{"formula": "one Cl atom replacing one O atom in amorphous In-Ga-Zn oxide (In:Ga:Zn atomic ratio 2:3:1)", "case": "averaged over sites", "xc": "HISS", "remark": "a learned potential made the glass; not checked against measurements; a lower hop is often missed; one hop doesn't show how mobile it is; the sites that gave a value needn't be typical", "lowest Cl hopping barrier, q = +1 [eV]": 1.39}
{"formula": "A-lanthanum oxide", "case": "Sr–F defect pair (Sr_La–F_O), charge +1, spin 1/2, on the O site with 6 La at a mean 2.73 Å, about C1 symmetry, nucleus: O with 3 La at 2.34 to 2.49 Å and 1 Sr at 2.43 Å, 3.06 Å from the atom with the most spin", "xc": "r2SCAN on HSE06 geometries", "remark": "a lower, rearranged state exists; in a test radical the isotropic part was over 25% off the all-electron value", "¹⁷O isotropic hyperfine coupling constant [MHz]": -11.0, "A_dip(¹⁷O) (A∥ = A_iso + 2A_dip) [MHz]": -13.5}
{"formula": "aqueous [Pb(C2H7O7P2)(H2O)4]⁺", "case": "distorted pentagonal pyramidal, singlet, ligand bound by 2 phosphoryl O, protonated at alcohol O and phosphoryl O ×3; ligand, in any protonation state: 1-hydroxyethane-1,1-diphosphonate", "xc": "B3LYP-D4/C-PCM with no outer waters", "harmonic frequency of the highest-energy normal mode [cm-1]": 3819}
{"formula": "Al7BN8", "sg": "Cm", "case": "Re on Al's site, an ordered alloy, on the 4b site with 4 N neighbours at a mean 1.90 Å", "xc": "r2SCAN with HSE06 band edges", "maximum stable charge state [e]": 4}
{"formula": "WOCl4 adsorbed on Si-terminated tetragonal WSi2(112) precovered with 3.2 N(CH3)2 per nm²", "case": "1.24 nm² of surface per periodic cell", "xc": "RPBE//rev-vdW-DF2", "remark": "the same calculation in rev-vdW-DF2 missed its lab check on clean surfaces; an adsorbed state may be short-lived", "adsorption energy penalty vs. the clean surface (positive = weaker binding) [eV]": 1.11}
{"formula": "the gas-phase ligand exchange TaH3Cl2 + SiH4 → TaH4Cl + SiH3Cl", "xc": "r2SCAN-D4//ωB97X-D3(BJ)", "remark": "not checked against measurements", "ΔH_r(T = 298 K) [kJ mol⁻¹]": 128.5}
{"formula": "GaN(10-10) (clean surface)", "case": "O atom (in HO2; bonded to H and O, and to Ga of the surface; donating an H bond to N) of reacted H2O2 (split into HO2 (on Ga) and H (on N)), θ = 1.01 nm⁻²", "xc": "HSE06 ΔSCF on r2SCAN+rVV10 geometries", "remark": "its lab check passed, but had no case like this; other products may be lower; less sure, as electrons probably drifted into a level that the hole pulls down", "O 1s BE (vs. E_vac of the adsorbate-free surface, one-point calibration to experiment) [eV]": 538.71}
{"formula": "a-In-Zn-O (cation ratio In:Zn = 5:1)", "case": "O atom (bonded to 4 In at 2.05 to 2.28 Å), pristine structure from quench run 6", "xc": "LAK on r2SCAN geometries", "remark": "such values missed their lab check; a learned potential made the glass", "NQCC C_Q for ¹⁷O [MHz]": 1.88}